First-principles data

| formula | space group | method | result |
|---|---|---|---|
| Ag6VF12 | R-3, #148 | r²SCAN | C11 58.4 GPa; C12 49.9 GPa; C13 34.9 GPa; C33 60.2 GPa; C44 4.0 GPa; C14 2.4 GPa |
| Co2P5O16 | P2/c, #13 | r²SCAN+U | C11 118 GPa; C12 26.5 GPa; C13 5.9 GPa; C22 115 GPa; C23 4.9 GPa; C33 152 GPa |
| Sr12Au6Sn | Im-3, #204 | r²SCAN | C11 43.5 GPa; C12 14.5 GPa; C44 6.2 GPa |
| La2NiPdZn4 | Amm2, #38 | r²SCAN | C11 96.3 GPa; C12 89.6 GPa; C13 44.1 GPa; C22 121 GPa; C23 58.0 GPa; C33 111 GPa |
| Mg2MnN3 | Cmc21 | r²SCAN | C44 87.3 GPa; C55 80.5 GPa; C66 54.9 GPa |
| KNdSiS4 | P21 | r²SCAN+rVV10 | C44 11.2 GPa; C55 15.7 GPa; C66 16.2 GPa; C15 -11.2 GPa; C25 0.7 GPa; C35 0.3 GPa |
| In6GaSn | P-1 | r²SCAN | C45 -1.7 GPa; C46 -1.4 GPa; C56 -1.7 GPa |
| Y3ONS2 | C2/m, #12 | r²SCAN | C44 56.5 GPa; C55 37.3 GPa; C66 60.1 GPa; C15 8.7 GPa; C25 3.8 GPa; C35 18.1 GPa |